Simulation summary

| Formula | Space group | System | Theory | Result |
|---|---|---|---|---|
| TiO2 | P42/mnm | on the lattice of GeO2 | PBE | mean distance to the nearest neighbour 1.918 Å; mean distance from the Ti site to its 6 nearest neighbours 1.919 Å |
| ScAl2N3 | Cm | using the GaAl2N3 cell parameters | PBE | mean distance to the nearest neighbour 1.884 Å; mean distance from the Sc site to its 4 nearest neighbours 2.014 Å |
| TiGeSi | F222 | +3% strain along the [100] axis, no transverse cell relaxation | PBEsol | mean distance to the nearest neighbour 2.591 Å; shortest distance from Si to its first shell of neighbours 2.590 Å; longest distance from Si to its first shell of neighbours 2.880 Å |
| BiSbS3 | - | sheet | PBEsol | mean distance to the nearest neighbour 2.701 Å; height between the outermost atoms 6.558 Å; lattice constant a 3.921 Å; lattice constant b 6.810 Å; mean distance from the S site to its first shell of neighbours 2.798 Å |
| Ba2ZrTiO6 | P4/mmm | [001]–[110] shear strain: +3% | PBE | mean distance to the nearest neighbour 2.200 Å; shortest distance from O to its first shell of neighbours 1.998 Å; longest distance from O to its first shell of neighbours 2.125 Å |
| Hf2Zr2CN3 | P-6m2 | using the Hf2Mo2CN3 cell parameters | PBEsol | mean distance to the nearest neighbour 2.201 Å; mean distance from the Zr site to its 6 nearest neighbours 2.259 Å |
| TiTaW2Mo4 | P4/mmm | +2.25% biaxial strain parallel to (001), zero out-of-plane strain | PBEsol | mean distance to the nearest neighbour 2.766 Å; shortest distance from Mo to its first shell of neighbours 2.764 Å; longest distance from Mo to its first shell of neighbours 2.772 Å |
| PdAu2In3 | Cmmm | -3% biaxial strain parallel to (100), zero out-of-plane strain | r2SCAN | mean distance to the nearest neighbour 2.721 Å; shortest distance from In to its first shell of neighbours 2.669 Å; longest distance from In to its first shell of neighbours 3.211 Å |
| AsSbSeTe2 | - | sheet | PBEsol | mean distance to the nearest neighbour 2.863 Å; height between the outermost atoms 6.788 Å; lattice constant a 4.028 Å; mean distance from the As site to its 6 nearest neighbours 2.818 Å |
| Ru4GeSi3 | R3 | using the Co4GeSi3 cell parameters | PBEsol | mean distance to the nearest neighbour 2.298 Å; mean distance from the Ru site to its 13 nearest neighbours 2.537 Å |
| WIrO4 | Cmmm | -2.4% strain along the [010] axis, no transverse cell relaxation | LDA | mean distance to the nearest neighbour 1.933 Å; shortest distance from Ir to its first shell of neighbours 1.944 Å; longest distance from Ir to its first shell of neighbours 1.995 Å |
| PtIrGeSi | Pmn21 | +2% strain along the [010] axis, no transverse cell relaxation | PBEsol | mean distance to the nearest neighbour 2.445 Å; shortest distance from Pt to its first shell of neighbours 2.466 Å; longest distance from Pt to its first shell of neighbours 3.015 Å |